Computed values

When Ca3Pt4Si4 [Immm, No. 71] is calculated with r²SCAN, the reflectance at 450 nm is 51 %, the reflectance at 550 nm is 55 %, the reflectance at 633 nm is 56 % and the reflectance at 650 nm is 56 %. When C12H28Cs2MgN12O22 [P-1] is calculated with r2SCAN+rVV10, the conduction-band effective mass is 3.60 mₑ. We ran r²SCAN on La2MgZn5 [Cmcm, No. 63] and found that its unscreened plasma frequency is 2.70 eV, its root-mean-square Fermi velocity is 3.10 ×10⁵ m/s, its ρλ is 22.4 ×10⁻¹⁶ Ω m², its lowest free-carrier plasma energy is 1.97 eV, its highest plasma frequency ω_p in any direction is 3.09 eV and its ρλ product along the best axis is 17.9 ×10⁻¹⁶ Ω m². When ruthenium-99 Mössbauer spectra of Ti4Ru5Sn [P4/mmm, No. 123] is calculated with r²SCAN, the ⟨δ⟩ relative to Ru metal is -0.14 mm/s. We ran r²SCAN on VFe5 [P4/mmm, No. 123] and found that its wavelength of the reflectance dip is 500 nm and its reflectivity at the bottom of the spectral dip is 51 %. We ran r²SCAN on CuIn2SbO6 [R3, No. 146] and found that its elastic stiffness constant C15 is 0.8 GPa. When Ca2NiAl4Sn2 [I4/mmm, No. 139] is calculated with r²SCAN, the imaginary part of the interband dielectric function at 3 eV is 22 and the imaginary part of the interband dielectric function at 5 eV is 7.5. We ran r²SCAN on La9In2Sn [P4/mmm] and found that its magnetization is 0.073 T and its spin polarization of the density of states at the Fermi level is 7 %. When LiLaZn2H8 [P-3, No. 147] is calculated with HSE, the calculated minimum vertical gap between the valence and conduction bands is 3.55 eV and the bandgap calculated with spin–orbit coupling (SOC) is 3.41 eV. When Hf3TaMn4 [P4/mmm, No. 123] is calculated with r²SCAN, the Ta local moment is -0.05 μ_B. We ran r²SCAN on TbAgCr2O8 [I-4m2, No. 119] and found that its ΔE_f is -2.11 eV per atom. When Hg3SnS2F6 [P-3m1, No. 164] is calculated with r2SCAN shifted to the HSE06 gap, the ordinary refractive index at 589 nm is 2.01 and the refractive index n_c at 589 nm is 1.86. When TlBi3O4Cl2 [Amm2, No. 38] is calculated with r2SCAN+rVV10, the ΔE_f is -1.38 eV per atom. When K3Li2RhF9 [P-3m1, No. 164] is calculated with r²SCAN, the net magnetic moment μ is 0.07 μB per atom. When Cs2EuTa6Cl18 [R-3, No. 148] is calculated with r2SCAN+rVV10, the magnetization is 0.12 T. When RbKGeBr4 [I4mm, No. 107] is calculated with r2SCAN+rVV10, the average Bader volume of Rb is 30.2 Å^3, the average Bader volume of K is 24.2 Å^3, the average Bader volume of Ge is 16.3 Å^3 and the average Bader volume of Br is 41.3 Å^3.